DFT results

Formula, Space group, Functional, Remark, E_form [eV per atom]
La2ZnCd3, P-6m2, rSCAN, doubtful: it includes the strain energy of another functional's geometry, -0.38
monoclinic Sn4AsI5, C2/m, hybrid DFT (HSE06), -, -0.43
WAg8, I4/mmm, hybrid DFT (HSE06), -, 0.38
Ta2AlCo5, C222, optB86b-vdW, doubtful: it includes the strain energy of another functional's geometry, -0.25
monoclinic In2CuSn, Pm, DFT-PBEsol, -, 0.05
Sr2ScSbO6, R-3, hybrid DFT (HSE06), -, -2.78
orthorhombic ScRhCuAu, Pmmm, r2SCAN-L, doubtful: it includes the strain energy of another functional's geometry, -0.59
tetragonal MoNi2Ga, P4/mmm, BLYP, -, -0.09